Computed values

At the PBEsol on rescaled r²SCAN geometries level, H in an interstitial position (Hᵢ) in cubic RhAl (Pm-3m) (under 1 bar of H2, if no compound forms) (remark: not checked against measurements) shows a log10 of the hydrogen solubility (atoms per host atom) at 100 °C of -18.7, a log10 of the hydrogen solubility (atoms per host atom) at 400 °C of -11.6 and a log10 of the hydrogen solubility (atoms per host atom) at 800 °C of -8.3.
According to RPBE on rescaled r²SCAN geometries, H in an interstitial position (Hᵢ) in cubic Ag (Fm-3m) (under 1 bar of H2, if no compound forms) has a log10 of the hydrogen solubility (atoms per host atom) at 100 °C of -14.4, a log10 of the hydrogen solubility (atoms per host atom) at 400 °C of -9.2 and a log10 of the hydrogen solubility (atoms per host atom) at 800 °C of -6.6.